Computed values

[HSE06] a-La2O3/a-HfO2 interface with a nearby oxygen vacancy, 5.2 Å into the amorphous HfO2 from interface 2, at a site bonded to 3 Hf (remark: one site in one model; this method missed its lab check): isotropic Hf-177 hyperfine coupling constant of the atom with the largest spin density, charge state -1 = 130.6 MHz